formula	case	functional	remark	zinc-67 quadrupolar coupling C_Q [MHz]	EFG tensor asymmetry
reduced-density amorphous InGaZnO4 (ρ = 5.24 g cm⁻³)	Zn atom (bonded to 4 O at 1.91 to 2.08 Å), quenched structure 1, no defects	r2SCAN	such values missed their lab check; a learned potential made the glass	24.5	0.27